DFT results

1. NbVCo2Sb2 (P-4m2): TM density of states within about 0.2 eV of the Fermi level 0.738 states/eV per atom, spin polarisation near the Fermi level 87.92 %, largest spin moment on one atom 1.670 μB
2. Ca2PdSn3 (#8): vdW-DF3-opt1 density of states within about 0.2 eV of the Fermi level 0.443 states/eV per atom
3. cubic SiB6: HSE06 calculated band gap 0.48 eV [experimental value: SiB6 (Pnnm): band gap = 0.5 eV (approximate)]
4. TiGa2Al3 (#115): r²SCAN lowest optical phonon at the zone centre (negative if imaginary) 97.57 cm⁻¹
5. CsLi2TeBr (I4mm): GGA-PBEsol elastic constant C13 8.95 GPa, elastic constant C33 19.78 GPa, elastic constant C44 5.89 GPa, Poisson's ratio (Hill average) 0.255, longitudinal speed of sound in a polycrystal 2.552 km/s, transverse speed of sound in a polycrystal 1.463 km/s
6. MgHgS2 (#122): r²SCAN (remark: doubtful) lattice thermal conductivity along the c axis at 300 K 1.318 W/(m K)
7. GeNb3C3Sn (#25): r²SCAN-L density of states within about 0.2 eV of the Fermi level 0.500 states/eV per atom
8. ZrTaRu2 (#123): HSEsol density of states within about 0.2 eV of the Fermi level 0.458 states/eV per atom
9. Hf3TaTi6Ir2 (#160): r²SCAN density of states within about 0.4 eV of the Fermi level 1.091 states/eV per atom, highest zone-centre vibration of the computed cell 374.8 cm⁻¹, energy of mixing from Ta2Ti3Ir and Hf2Ti3Ir in the R-3m structure 1.354 meV/atom
10. SnGe2SiO8 (#12): GGA-PBEsol bulk modulus 229 GPa
11. InGaP2 (Cmmm): r²SCAN longest distance from In to its first shell of neighbours 2.586 Å
12. Mg3HgZn2Te6 (#156): r²SCAN energy of formation -0.73 eV per atom
13. InGa2AlSb2As2 (#8), -1% uniaxial strain along [001]: HSE06 volume 27.1 Å³ per atom
14. Zn2SbBr (P-4m2): DD-RSH-CAM calculated band gap 1.80 eV
15. TaNb2 (#227): PET-OMAD-S (machine-learned potential) bulk modulus 169 GPa
16. Hf2PdIr (#225): PET-OMat-S (machine-learned potential) volume 17.9 Å³ per atom